[r2SCAN+rVV10] amorphous Si3N4 surface with 4.3 F/nm² and 4.3 NH/nm², etch step (*N)2(*NH)SiF + HF(g) + H2O(g) → (*N)(*NH)SiF2 + *NH + H2O(g) (HF breaking the Si-N back bond (to *N), with H2O as the proton's relay), fourfold-coordinated Si, initially 1.59 Å from F and 1.69/1.80/1.84 Å from its N neighbors, 1.80 Å bond dissociates, 1.16 nm² simulation cell (remark: a ligand bridges two atoms, which the equation doesn't show; its edge-sharing tetrahedra may be unusually reactive; one patch of a glass that a learned potential made; one site of one small amorphous model; the surface is metastable, as it has a lower form): highest occupied level of the slab (after the step, with any gaseous product gone, relative to vacuum) = -6.36 eV, lowest unoccupied level of the slab (after the step, with any gaseous product gone, relative to vacuum) = -2.07 eV, change in the cell's outward dipole (after the step, with any gaseous product gone, from the surface before the step) = -0.03 e Å
[r2SCAN+rVV10] slab of Ge(110) whose top-layer atoms are each capped with one H, etch step (*Ge)(*GeH)2Ge• + COF2(g) → (*Ge)(*GeH)2GeF + COF(g) (the dangling bond taking F from COF2), simulation cell of 1.36 nm² (remark: its k-points omit Γ, so the gap may be too wide): highest occupied level of the slab (before the step, relative to vacuum) = -4.88 eV, lowest unoccupied level of the slab (before the step, relative to vacuum) = -4.07 eV, highest occupied level of the slab (after the step, with any gaseous product gone, relative to vacuum) = -5.18 eV
[r2SCAN+rVV10] α-cristobalite SiO2(101) with 4.9 single silanols per nm², reaction O-SiMe(NMe2)2* + NH3 → O-SiMe(NH2)(NMe2)* + HNMe2 (co-reactant's ligand exchange; following O-H* + SiMe(NMe2)3 → O-SiMe(NMe2)2* + HNMe2; the grafted Si is bonded to one O of the surface), 1.63 nm² cell: highest occupied level of the slab (after the step, with any gaseous product gone, relative to vacuum) = -5.91 eV, lowest unoccupied level of the slab (after the step, with any gaseous product gone, relative to vacuum) = -0.87 eV, change in the cell's outward dipole (after the step, with any gaseous product gone, from the surface before the step) = 0.13 e Å
[r2SCAN+rVV10] bare α-Al2O3(0001), reaction SiH2(NEt2)2 → SiH2(NEt2)* + NEt2* (dissociative adsorption), 1.37 nm² cell: highest occupied level of the slab (before the step, relative to vacuum) = -6.70 eV, lowest unoccupied level of the slab (before the step, relative to vacuum) = -1.34 eV, change in the cell's outward dipole (with the products adsorbed, from the surface before the step) = -0.36 e Å
[r2SCAN+rVV10] hydroxylated monoclinic ZrO2(001), with 7.5 bridging OH per nm², etch step *Zr + *OH + HF(g) + H2O(g) → *Zr-F + H2O(g) + H2O(g) (HF turning OH into H2O, with H2O as the proton's relay), 1.07 nm² cell: highest occupied level of the slab (after the step, with any gaseous product gone, relative to vacuum) = -7.10 eV, lowest unoccupied level of the slab (after the step, with any gaseous product gone, relative to vacuum) = -2.81 eV, change in the cell's outward dipole (after the step, with any gaseous product gone, from the surface before the step) = -0.08 e Å
[r2SCAN+rVV10] Si(110), with one H on each top Si atom, etch step (*Si)SiF3 + F2(g) → *SiF + SiF4(g) (F2 breaking the last Si-Si back bond; once the site has reacted with 2 HF), 1.25 nm² cell (remark: its k-points omit Γ, so the gap may be too wide): highest occupied level of the slab (before the step, relative to vacuum) = -5.54 eV, lowest unoccupied level of the slab (before the step, relative to vacuum) = -3.48 eV
[r2SCAN+rVV10] Si2N2O (amorphous, surface groups per nm²: 1.7 NH2, 3.4 OH, 3.4 NH), etch step (*NH)(*O)Si(OH)2 + H2O(g) → (*NH)Si(OH)3 + *OH (H2O breaking the Si-O back bond; once the site has reacted with 1 H2O), Si site with initial Si-O bond lengths of 1.62, 1.63 and 1.66 Å and Si-N of 1.71 Å, cleavage of the 1.66 Å bond, 1.18 nm² surface cell (remark: one patch of a glass that a learned potential made; one site of one small amorphous model; the surface is metastable, as it has a lower form): highest occupied level of the slab (before the step, relative to vacuum) = -5.32 eV, lowest unoccupied level of the slab (before the step, relative to vacuum) = -0.92 eV
[r2SCAN+rVV10] (100)-oriented Si0.5Ge0.5 with a 2×1 surface whose dimer atoms each carry one H, etch step (*Ge)2(*SiH)Ge• + NF3(g) → (*Ge)2(*SiH)GeF + NF2(g) (the dangling bond taking F from NF3), simulation cell of 1.22 nm² (remark: its k-points omit Γ, so the gap may be too wide; one random arrangement of the alloy): highest occupied level of the slab (before the step, relative to vacuum) = -5.00 eV, lowest unoccupied level of the slab (before the step, relative to vacuum) = -4.11 eV, highest occupied level of the slab (after the step, with any gaseous product gone, relative to vacuum) = -5.38 eV